Ni<sub>3</sub>CoTe<sub>8</sub> in C2/m, #12, (2 0 -1) facet, spin-restricted by r²SCAN => work function Φ 4.7 eV